Calculated properties

According to DFT-PBEsol, trigonal Hf₂SiN₄ (P-3m1) has a minimum optical phonon frequency ω_min at the Γ point (imaginary modes negative) of 107.2 cm^-1.

According to rVV10, rhombohedral BaBi₂Se₄ (R-3m) (at the lattice parameters of BaBi₂S₄) has a minimum optical phonon frequency ω_min at the Γ point (imaginary modes negative) of 38.28 cm^-1.